Simulation summary

PdFr2Te2 (space group Immm) | r²SCAN+rVV10 | Fr-site Vzz 18.6 ×10²¹ V/m² | asymmetry parameter η of the Fr EFG tensor 0.55 | Te-site Vzz -31.6 ×10²¹ V/m² | asymmetry parameter η of the Te EFG tensor 0.00
YCaSb (space group I4/mmm) | r²SCAN+rVV10 | Sb-site Vzz -1.44 ×10²¹ V/m² | asymmetry parameter η of the Sb EFG tensor 0.00 | Sb quadrupolar coupling constant CQ (absolute value) 18.9 MHz | position of the highest-frequency peak in the antimony NQR spectrum 5.67 MHz
ZrTa4Nb (space group P-3m1) | r2SCAN | Zr-site Vzz -0.72 ×10²¹ V/m² | asymmetry parameter η of the Zr EFG tensor 0.00 | Zr quadrupolar coupling constant CQ (absolute value) 3.08 MHz | position of the highest-frequency peak in the zirconium NQR spectrum 0.925 MHz | Nb-site Vzz 4.67 ×10²¹ V/m² | asymmetry parameter η of the Nb EFG tensor 0.00
Cu3Pt2La (space group Cmmm) | r2SCAN | La-site Vzz 7.13 ×10²¹ V/m² | asymmetry parameter η of the La EFG tensor 0.89 | La quadrupolar coupling constant CQ (absolute value) 35.5 MHz | position of the highest-frequency peak in the lanthanum NQR spectrum 6.96 MHz
Cr2CoSe4 (space group Fd-3m) | r2SCAN | Co-site Vzz 0.00 ×10²¹ V/m² | Cr-site Vzz -0.73 ×10²¹ V/m² | asymmetry parameter η of the Cr EFG tensor 0.00 | Cr quadrupolar coupling constant CQ (absolute value) 2.66 MHz | position of the highest-frequency peak in the chromium NQR spectrum 1.33 MHz | Se-site Vzz 3.88 ×10²¹ V/m²
SnCrLaSrO6 (space group Pc) | r²SCAN+U | Sn-site Vzz 0.85 ×10²¹ V/m² | asymmetry parameter η of the Sn EFG tensor 0.50
LuRaSi4N7 (space group P63mc) | r2SCAN | Ra-site Vzz -0.57 ×10²¹ V/m² | asymmetry parameter η of the Ra EFG tensor 0.00 | Lu-site Vzz -2.52 ×10²¹ V/m² | asymmetry parameter η of the Lu EFG tensor 0.00 | Lu quadrupolar coupling constant CQ (absolute value) 213 MHz | position of the highest-frequency peak in the lutetium NQR spectrum 45.6 MHz
In4Mg4Sr3 (space group Immm) | r2SCAN | Mg-site Vzz -0.57 ×10²¹ V/m² | asymmetry parameter η of the Mg EFG tensor 0.46 | Mg quadrupolar coupling constant CQ (absolute value) 2.73 MHz | position of the highest-frequency peak in the magnesium NQR spectrum 0.789 MHz
FeZrAs (space group I4/mmm) | r2SCAN | As-site Vzz 4.64 ×10²¹ V/m² | asymmetry parameter η of the As EFG tensor 0.00 | As quadrupolar coupling constant CQ (absolute value) 34.9 MHz | position of the highest-frequency peak in the arsenic NQR spectrum 17.5 MHz
CaAu2F12 (space group C2) | r²SCAN+rVV10 | Ca-site Vzz -0.89 ×10²¹ V/m² | asymmetry parameter η of the Ca EFG tensor 0.50 | Ca quadrupolar coupling constant CQ (absolute value) 0.881 MHz | position of the highest-frequency peak in the calcium NQR spectrum 0.184 MHz
Pd4YLa (space group F-43m) | r2SCAN | La-site Vzz 0.00 ×10²¹ V/m² | Y-site Vzz 0.00 ×10²¹ V/m² | Pd-site Vzz -11.4 ×10²¹ V/m² | asymmetry parameter η of the Pd EFG tensor 0.00 | Pd quadrupolar coupling constant CQ (absolute value) 182 MHz | position of the highest-frequency peak in the palladium NQR spectrum 54.6 MHz
RhFeCaGe2 (space group I-4m2) | r2SCAN | Rh-site Vzz 1.02 ×10²¹ V/m² | asymmetry parameter η of the Rh EFG tensor 0.79 | Ge-site Vzz 6.31 ×10²¹ V/m² | asymmetry parameter η of the Ge EFG tensor 0.77 | Ge quadrupolar coupling constant CQ (absolute value) 29.9 MHz | position of the highest-frequency peak in the germanium NQR spectrum 4.73 MHz
BaRhPdSi2 (space group I-4m2) | r2SCAN | Pd-site Vzz 4.65 ×10²¹ V/m² | asymmetry parameter η of the Pd EFG tensor 0.00 | Pd quadrupolar coupling constant CQ (absolute value) 74.2 MHz | position of the highest-frequency peak in the palladium NQR spectrum 22.3 MHz | Si-site Vzz -1.48 ×10²¹ V/m² | asymmetry parameter η of the Si EFG tensor 0.27
CrRbP2Se5S2 (space group C2) | r²SCAN+rVV10 | Rb-site Vzz 3.06 ×10²¹ V/m² | asymmetry parameter η of the Rb EFG tensor 0.82 | Rb quadrupolar coupling constant CQ (absolute value) 9.89 MHz | position of the highest-frequency peak in the rubidium NQR spectrum 5.48 MHz | Cr-site Vzz -0.34 ×10²¹ V/m² | asymmetry parameter η of the Cr EFG tensor 0.18
Au3Pd12Cr (space group P4/mmm) | r2SCAN | Cr-site Vzz 1.78 ×10²¹ V/m² | asymmetry parameter η of the Cr EFG tensor 0.00 | Cr quadrupolar coupling constant CQ (absolute value) 6.45 MHz | position of the highest-frequency peak in the chromium NQR spectrum 3.22 MHz
La2YSe3 (space group P-3m1) | r²SCAN+rVV10 | La-site Vzz -1.13 ×10²¹ V/m² | asymmetry parameter η of the La EFG tensor 0.00 | La quadrupolar coupling constant CQ (absolute value) 5.65 MHz | position of the highest-frequency peak in the lanthanum NQR spectrum 1.21 MHz | Y-site Vzz 0.48 ×10²¹ V/m² | asymmetry parameter η of the Y EFG tensor 0.00